compound & space group & system & method & density of states within about 0.4 eV of the Fermi level [states/eV per atom] \\
\hline
hexagonal Mg3Ir2PtIn3 & P-62m & neutral vacancy on the Mg sublattice (VMg), 27 atoms per supercell & HISS & 0.340 \\